According to PBEsol ΔSCF on HSE06 geometries, a Ga atom (bonded to 3 N at 1.95 to 2.00 Å; 1.9 Å from the defect's centre; 6.3 Å into the GaN from the interface at the Ga face (0001) of GaN) at an N vacancy (charge 0; spin moment 1 μB; 6.2 Å into the GaN from the interface at the N face (000-1) of GaN) in a stack of epitaxial Al0.25Ga0.75N constrained to the in-plane lattice of its GaN(0001) substrate (remark: atoms' shifts narrowly missed their lab check; one small model of the interface; the alloy is an ordered stand-in) has an initial-state term of the Ga 2p XPS chemical shift, measured from the mean peak position within the GaN layer of the defect-free model of 0.38 eV and a final-state shift ΔE_fin(Ga 2p) relative to the defect-free GaN interior mean of -0.61 eV.